1. BaMnS2 (space group Pnma, #62): r²SCAN+rVV10 number of electrons in occupied 5p states per Ba atom 6.0, mean energy of the filled barium 5p states measured from the valence band edge -12.29 eV, number of electrons in occupied 3d states per Mn atom 5.4, mean energy of the filled manganese 3d states measured from the valence band edge -2.13 eV, number of electrons in occupied 3p states per S atom 5.3, mean energy of the filled sulfur 3p states measured from the valence band edge -2.24 eV